Simulation summary

formula & space group & case & functional & remark & result \\
\hline
orthorhombic Mg2SO & Cmmm, orthorhombic & - & PBE0 & - & theoretical energy band gap 4.00 eV \\
trigonal Li3YSc2S3Te3 & P31m, trigonal & -0.8% (10-10) biaxial strain & PET-OMAD-S (machine-learned potential) & - & lowest q = 0 optical phonon frequency ν_opt (minus sign if imaginary) 60.96 cm⁻¹ \\
InGa2Al3Sb6 & P3m1 & - & AM05 & - & mean atomic volume 30.1 Å³ per atom \\
tetragonal NbRhCoZn & I-4m2, tetragonal & 20 GPa & PET-MAD-S 1.6 (machine-learned potential) & - & lowest q = 0 optical phonon frequency ν_opt (minus sign if imaginary) 197.3 cm⁻¹ \\
rhombohedral Hg5S2Se3 & R3m, rhombohedral & - & Stillinger-Weber (force field) & - & elastic stiffness constant C44 18.68 GPa; Poisson's ratio from the Hill-averaged bulk and shear moduli 0.340; longitudinal acoustic velocity (polycrystalline average) 3.257 km/s; isotropic aggregate VS 1.604 km/s; θD from elastic constants 179.0 K \\
monoclinic SrZnB2O5 & C2, monoclinic & - & optB88-vdW & doubtful & harmonic mean of the directional hole effective masses 2.376 m_0 \\
monoclinic HfZrTiS6 & Cm, monoclinic & [010] axis strained uniaxially by +2.4% & rVV10 & - & lowest q = 0 optical phonon frequency ν_opt (minus sign if imaginary) -85.34 cm⁻¹ \\
Ta2NbCN2 & Pm & +4.5% shear strain between [100] and [010] & TM & - & D(E) averaged from about 0.2 eV below to about 0.2 eV above EF 0.227 states/eV per atom \\
orthorhombic NbPd2 & Immm, orthorhombic & 2 GPa & PET-OMat-S (machine-learned potential) & - & mean atomic volume 15.8 Å³ per atom \\
rhombohedral MgHgO2 & R-3m, rhombohedral & - & LAK & - & harmonic mean of the directional hole effective masses 1.394 m_0 \\
monoclinic Mo2WMn6Pt3 & C2/m, monoclinic & - & DFT (r2SCAN) & doubtful & net magnetization 0.99 Bohr magnetons per atom \\
monoclinic In4NAs3 & Cm, monoclinic & - & DFT (PBEsol) & - & mean atomic volume 24.4 Å³ per atom \\